Y3Au4Al2 [C2/m, monoclinic]; r2SCAN meta-GGA; elastic modulus c11 130 GPa; elastic modulus c12 88.7 GPa; elastic modulus c13 70.9 GPa; elastic modulus c22 184 GPa; elastic modulus c23 78.2 GPa; elastic modulus c33 142 GPa